Crystal, Space group, Theory, net magnetic moment μ [μ_B/atom]
Cd2Co9Ca, "P4/mbm, tetragonal", GGA-PBE, 1.1